Pb2YSbO6 (P2/c) | r²SCAN | density: 8.26 g/cm³ | energy above competing phases: 12 meV/atom | cohesive energy: 4.98 eV/atom
Ta3Ru5 (Pbam) | r²SCAN | density: 14.29 g/cm³ | energy above competing phases: -47 meV/atom | cohesive energy: 7.32 eV/atom | states at Fermi level: 0.34 per eV per atom